Pd on Si's site in diamond cubic Si [Fd-3m] (charge +1, spin 1/2, about C3v symmetry, nucleus: Si with 4 Si at 2.35 to 2.36 Å, 3.76 Å from the atom with the most spin, mean of 3 alike) was studied in PBEsol on HSE06 geometries, where its ∫(ρ↑ − ρ↓) dV over the atom's Voronoi cell equals 0.031 electrons.
The Ge–H complex (Ge(Si)–H(i)) in 4H-SiC (4H polytype, charge 0, spin 1/2, on the quasi-cubic site of Si, about Cs symmetry, nucleus: C with 4 Si at 1.88 to 1.90 Å, 2.3 Å from the atom with the most spin) was studied in r2SCAN on HSE06 geometries (remark: this charge is never the stable one), where its ∫(ρ↑ − ρ↓) dV over the atom's Voronoi cell equals 0.043 electrons.